DFT results

compound, space group, system, theory, on-site magnetic moment of the solute [μB], change in total magnetic moment due to the defect [μB]
α-Co, -, Cu_Co center, DFT (PBEsol), 0.2, -1.5
bcc Fe, Im-3m, S_Fe center, RPBE, 0.1, -0.2